First-principles data

Within r2SCAN, a (01-12)-oriented Sr3PbNiO6 surface in R-3c is found to have an E_vac − E_VBM of 4.3 eV.